Computed values

crystal	space group	system	method	remark	(−1/−2) CTL above the VBM [eV]	pressure coefficient of the (-1/-2) charge transition level with respect to the valence band edge [meV/GPa]	pressure coefficient of EC − ε(-1/-2) [meV/GPa]
monoclinic zirconium(IV) oxide	P21/c	chlorine–carbon defect pair (ClO–CO), lowest-energy configuration for each charge state	r2SCAN meta-GGA	one charge would lose its carrier to a band; not checked against measurements	4.22	-80	81